DFT results

Cr-doped (20-21)[1-210] symmetric tilt GB in hcp Ru, substituting for Ru 3.5 Å from the boundary plane, one solute atom per 0.72 nm²; r²SCAN (remark: this method missed its lab check); E_seg relative to a substitutional site in bulk Ru (negative if bound) 0.00 eV